Calculated properties

formula; space group; case; method; result
Dy₂Re₃Si₅; No. 128; -; r²SCAN; "first-neighbor distance r(Re–Si) 2.46 Å; first-neighbor distance r(Dy–Si) 2.84 Å"
AgPtAuO₄; No. 74; -; r²SCAN; E_f -0.30 eV/atom
Fr₃NaMn₂Cl₈; No. 164; -; r2SCAN+U+rVV10; "E above hull 46 meV/atom; D_calc 3.97 g cm⁻³; ΔE_f with SOC -1.966 eV/atom"
FeCrO₂Cl₂; No. 25; -; r2SCAN+U+rVV10; "electron effective mass along a 3.4 mₑ; m_e* along b 26 mₑ"
Sr₂Sc₃Bi₄; No. 14; -; r2SCAN+rVV10; "N_4d(E_F) of Sr in states/(eV·Sr atom) 0.29; N_3d(E_F) of Sc in states/(eV·Sc atom) 1.00; N_6s(E_F) of Bi in states/(eV·Bi atom) 0.005; N_6p(E_F) of Bi in states/(eV·Bi atom) 0.050"
K₂PuO₂Cl₄; No. 12; -; r2SCAN+rVV10; "first-neighbor distance r(Pu–O) 1.74 Å; first-neighbor distance r(Pu–Cl) 2.67 Å; first-neighbor distance r(K–Cl) 3.18 Å"
SrIrSb; No. 12; 121Sb nuclear gamma resonance (NGR) spectrum; r2SCAN+rVV10; "isomeric shift of Sb referred to InSb 1.09 mm/s; Sb Mössbauer quadrupole coupling constant e²qQ -9.55 mm/s; electric field gradient V_zz at Sb 21.8 ×10²¹ V/m²; EFG asymmetry parameter η at the Sb site 0.26"
PbReO4Cl; Pmn21; -; r²SCAN; K_0 25 GPa
MnFeCo₂; No. 123; -; r²SCAN; "imaginary part of the interband dielectric function at 0.5 eV 45; imaginary part of the interband dielectric function at 0.75 eV 32; imaginary part of the interband dielectric function at 1 eV 25; imaginary part of the interband dielectric function at 1.25 eV 25; imaginary part of the interband dielectric function at 1.5 eV 26; imaginary part of the interband dielectric function at 2 eV 23"
LaMgGeH; No. 129; -; r²SCAN; "first-neighbor distance r(La–H) 2.46 Å; first-neighbor distance r(Mg–Ge) 2.76 Å"
SrPd₂Al; No. 194; -; r²SCAN; "bare Drude plasma energy 5.67 eV; minimum principal-axis bare plasma energy ħω_p,min 3.51 eV; lowest plasmon energy 10.57 eV; plasmonic FOM (−Re ε/Im ε) at 633 nm 1.1; solar absorptance α_s (opaque) 33 %; daylight transmittance of a 10 nm film 55 %"
Rb₂Tl₃InCl₆; No. 12; -; r2SCAN+rVV10; "electron effective mass along the c axis 0.33 mₑ; m_e* along b 0.37 mₑ; electron effective mass m* parallel to the reciprocal axis a* 3.0 mₑ"
Mg₄Pd₂Au₃; No. 12; -; r²SCAN; "electric field gradient V_zz at Pd 5.55 ×10²¹ V/m²; EFG asymmetry parameter η at the Pd site 0.61; size of the Pd NMR quadrupolar coupling C_Q 88.6 MHz; highest pure quadrupole resonance frequency of palladium 25.0 MHz"
La12Cu6O25; C2; -; r2SCAN shifted to the HSE06 gap; "calculated blueshift of the absorption onset from the bandgap 0.00 eV; photon energy at which the direct absorption coefficient reaches 10 μm⁻¹ 1.31 eV; coefficient of direct absorption for 589 nm light 37 per μm; theoretical maximum power conversion efficiency of a 0.5 μm thick solar cell from direct absorption 32.9 %"
La2NiPdZn4; Amm2; -; r²SCAN; "N_5d(E_F) of La in states/(eV·La atom) 0.72; N_4f(E_F) of La in states/(eV·La atom) 0.10; N_3d(E_F) of Ni in states/(eV·Ni atom) 0.35; N_4d(E_F) of Pd in states/(eV·Pd atom) 0.11; N_3d(E_F) of Zn in states/(eV·Zn atom) 0.008"
SrCa₃Mg₄Si₈O₂₄; No. 3; -; r2SCAN with spin–orbit coupling; "valence-band spin splitting 0.00 meV; conduction band spin-splitting energy 0.00 meV"
KInGe2O6; C2/c; -; HSE06; calculated band gap E_g 4.36 eV
BaIn₄Te₇; No. 31; -; HSE06; "calculated minimum vertical gap between the valence and conduction bands 1.59 eV; calculated band gap in the presence of spin-orbit coupling 1.37 eV; calculated minimum vertical band gap in the presence of SOC 1.37 eV"
AgAu₅Si; No. 123; -; r²SCAN; "G 28.3 GPa; tensile modulus 79.3 GPa; Poisson's coefficient ν 0.40; D_calc 15.1 g cm⁻³; modulus of hydrostatic compression 135 GPa; universal anisotropy index (5G_V/G_R + K_V/K_R − 6) 0.16"
MgHgS₂; No. 122; -; HSE06; "calculated minimum vertical gap between the valence and conduction bands 2.26 eV; calculated band gap in the presence of spin-orbit coupling 2.25 eV; calculated minimum vertical band gap in the presence of SOC 2.25 eV"
YFe₄Zn; No. 216; -; r²SCAN; "Drude plasma energy ħΩ_p 3.42 eV; Fermi velocity v_F (rms) 3.60 ×10⁵ m/s; ρ_0 × λ 19.0 ×10⁻¹⁶ Ω m²; current spin polarization 66 %"
GaSb3(PO4)6; R3; -; r2SCAN shifted to the HSE06 gap; "photon energy at which the direct absorption coefficient reaches 1 μm⁻¹ 5.56 eV; calculated blueshift of the absorption onset from the bandgap 0.66 eV; photon energy at which the direct absorption coefficient reaches 10 μm⁻¹ 5.86 eV; coefficient of direct absorption for 589 nm light 0.00 per μm; theoretical maximum power conversion efficiency of a 0.5 μm thick solar cell from direct absorption 0.0 %"
HoAgSn; No. 186; -; r²SCAN; "ε′(633 nm) 14; imaginary part of the dielectric function at 633 nm 34"
Cs2TlI5; I4mm; -; r2SCAN+rVV10; volume per atom 50.2 Å3/atom
Sc5Sn3Si; P63/mcm; -; r²SCAN; K_0 77 GPa
Zr₂Co₃Cu; No. 194; -; r²SCAN; "CIELAB lightness L* 83; a* value 0.00; CIELAB b* 3; chroma C* 3"
Hf₃Nb₂Sn₃; No. 193; -; r²SCAN; (ρλ)_max (worst transport axis) 30.0 ×10⁻¹⁶ Ω m²
Mg₇PtGe₂; No. 156; -; r²SCAN; density of states at the Fermi level 0.21 per eV per atom
AgBiZnF6; P-31c; -; r²SCAN; "ab-plane effective electron mass 0.88 mₑ; electron effective mass along the c axis 1.8 mₑ"
Y₆SbAs₂P₃; No. 12; -; r²SCAN; "CIELAB lightness L* 66; a* value 1; CIELAB b* 1; chroma C* 1"
Fr2FeS2; Ibam; -; r2SCAN+rVV10; "electron effective mass along the c axis 0.53 mₑ; m_e* along b 2.2 mₑ; electron effective mass along a 2.7 mₑ"
SrFeF5; P21/c; -; r2SCAN+U shifted to the HSE06 gap; "n_∞ 1.47; electronic dielectric constant 2.16; real part of the complex refractive index at 589 nm 1.48; optical anisotropy Δn in the long-wavelength limit 0.018; 589 nm birefringence 0.019; Abbe number 49"